Simulation summary

molybdenum iridium boride (Mo₂IrB₆) (Cmcm, #63) | PBE | magnetic moment: 0.00 μB per atom
KLaSiS₄ (P2₁, #4) | r2SCAN | magnetic moment: 0.00 μB per atom
Rb₃Mo₇S₁₄F₃ (P-6, #174) | r2SCAN+rVV10 | magnetic moment: 0.00 μB per atom
Lu₃Zn₂P₃S₂ (R-3m, #166) | r2SCAN+rVV10 | magnetic moment: 0.00 μB per atom
manganese thorium fluoride (MnThF₆) (Cmmm, #65) | r2SCAN | magnetic moment: 0.00 μB per atom
strontium manganese oxide (Sr₂Mn₃O₈) (C2/m, #12) | r2SCAN+U (remark: the magnetic order is undecided) | magnetic moment: 0.69 μB per atom
Th2Te (P4/nmm) | r2SCAN+rVV10 | magnetic moment: 0.00 μB per atom
cesium cobalt oxide (Cs₂Co₂O₅) (R-3c, #167) | r2SCAN | magnetic moment: 0.00 μB per atom
uranium niobium nitride (UNb₄N₅) (P6₃/mmc, #194) | r2SCAN (remark: the magnetic order is undecided) | magnetic moment: 0.19 μB per atom
Li₂Mg₂GeO₅ (P2₁, #4) | r2SCAN | magnetic moment: 0.00 μB per atom
lithium lanthanum phosphide (Li₃La₃P₄) (R-3m, #166) | r2SCAN+rVV10 | magnetic moment: 0.00 μB per atom
lithium neodymium carbide (Li₅Nd₃C₂) (P4/mmm, #123) | r2SCAN+rVV10 (remark: 4f moments left out) | magnetic moment: 0.00 μB per atom
CeNiSn (Pnma) | PBE | magnetic moment: 0.00 μB per atom
potassium platinum sulfide (K₂PtS₂) (Immm, #71) | PBE | magnetic moment: 0.00 μB per atom
Li-Mg-Tl compound LiMg₂Tl (Fm-3m, #225) | PBE | magnetic moment: 0.00 μB per atom
Ru2MoGa (Fm-3m) | PBE | magnetic moment: 0.00 μB per atom
Sn₃S₂I₂ (C2/m, #12) | HSEsol | magnetic moment: 0.00 μB per atom
strontium cobalt gallium oxide (Sr₂CoGaO₅) (Cc, #9) | r2SCAN+U | magnetic moment: 0.00 μB per atom
thorium iron silicide (ThFeSi) (I4₁md, #109) | PBE | magnetic moment: 0.00 μB per atom
Si₂I₃Br₂ (P-1, #2) | r2SCAN+D4 | magnetic moment: 0.00 μB per atom
C₂HO₂NS₂ (P2₁/c, #14) | rev-vdW-DF2 | magnetic moment: 0.00 μB per atom
lutetium nickel silicide (LuNiSi₂) (Cmcm, #63) | r2SCAN | magnetic moment: 0.00 μB per atom
strontium actinium iron oxide (Sr₂Ac₂Fe₄O₁₁) (P4/mmm, #123) | r2SCAN | magnetic moment: 0.00 μB per atom
MnZnSi₂As₄ (Pmc2₁, #26) | r2SCAN | magnetic moment: 0.00 μB per atom